Calculated properties

Cs2CO3 (space group P21/c); SCAN; calculated VBM–CBM gap: 3.92 eV
CsCdInTe3 (space group C2/c, No. 15); r²SCANh; calculated VBM–CBM gap: 2.20 eV; vs observed: band gap = 1.78 eV (monoclinic)